Calculated properties

Task: estimate the r²SCAN result for interstitial Mo in zincblende gallium(III) arsenide (zero net charge).
Answer: on-site IFC of Mo (isotropic) 11.0 eV/Å²